DFT (PBEsol) gives a neutral Mo vacancy defect in tetragonal Hf₂MoGa₅ in I4/mmm (calculated in a cell of 32 atoms) a density of states within about 0.4 eV of the Fermi energy of 0.453 states/eV per atom. DFT-LDA predicts that a substitutional Bi impurity at the Se site (site 5 of 5) in trigonal Pt₅S₃Se₅Te₂ in P3m1 (doped with 20% bismuth) has a density of states within about 0.4 eV of the Fermi energy of 0.312 states/eV per atom. hybrid DFT (HSE06) predicts that Pd8Zn2As in Immm has a density of states within about 0.4 eV of the Fermi energy of 0.265 states/eV per atom. SG4 predicts that MoSi2-type Ti₂Pd has a density of states within about 0.4 eV of the Fermi energy of 0.784 states/eV per atom. rev-vdW-DF2 gives monoclinic Sc₂In₄TeS₇ in Pm a density of states within about 0.4 eV of the Fermi energy of 0.450 states/eV per atom and a ScIn₂Te₄–ScIn₂S₄ mixing energy (R3̄m endmembers as reference) of -0.019 meV/atom. r2SCAN+SOC predicts that a substitutional Ga impurity at the Zn site in hexagonal Zr₄ZnInC₂ in P6̄m2 (sublattice concentration 1/4) has a density of states within about 0.4 eV of the Fermi energy of 0.488 states/eV per atom. hybrid DFT (HSE06) predicts that a substitutional Co impurity at the Pd site in cubic PdAl₂ in Fm3̄m (sublattice concentration 1/8) has a density of states within about 0.4 eV of the Fermi energy of 0.358 states/eV per atom. optPBE-vdW gives a neutral Ta-on-Zr antisite in Zr4TaN4 in I4/m (36-atom cell) a density of states within about 0.4 eV of the Fermi energy of 0.329 states/eV per atom. DFT (r2SCAN) predicts that a substitutional Zn impurity at the Nb site in WC-type NbN in P6̄m2 (doped with 12.5% zinc) has a density of states within about 0.4 eV of the Fermi energy of 0.395 states/eV per atom. hybrid DFT (HSE06) gives a neutral B interstitial defect in cubic SrAu₄Sb in F4̄3m (calculated in a cell of 24 atoms) a density of states within about 0.4 eV of the Fermi energy of 0.238 states/eV per atom. DFT (r2SCAN) predicts that trigonal Ag₂BaFeV₂O₈ in P3̄m1 has a density of states within about 0.4 eV of the Fermi energy of 0.207 states/eV per atom, a DOS spin polarization near E_F of -98.65 % and a maximum spin magnetic moment on a single atom of 3.738 μB. mBEEF gives a substitutional Cu impurity at the Ir site in tetragonal TiIrCoAl in P4mm (sublattice concentration 1/8) a density of states within about 0.4 eV of the Fermi energy of 0.635 states/eV per atom. hybrid DFT (HSE06) predicts that trigonal BaLaAu₂Zn₂ in P3̄m1 has a density of states within about 0.4 eV of the Fermi energy of 0.613 states/eV per atom. DFT (PBEsol) predicts that a neutral Br-on-Ir antisite in K2IrBr6 in C2/m (36-atom cell) has a density of states within about 0.4 eV of the Fermi energy of 0.511 states/eV per atom, a DOS spin polarization near E_F of -1.61 % and a maximum spin magnetic moment on a single atom of 0.054 μB. DFT-LDA predicts that C substituting for N in CsBiN in C2/m (1 in 8) has a density of states within about 0.4 eV of the Fermi energy of 0.546 states/eV per atom. r2SCAN+D3(BJ) gives hexagonal Hf₂Mo₃Si in P6₃/mmc a density of states within about 0.4 eV of the Fermi energy of 0.667 states/eV per atom.